When C2H6Se6 (P21/c, monoclinic) is calculated with rVV10, the calculated minimum direct energy gap is 0.392 eV.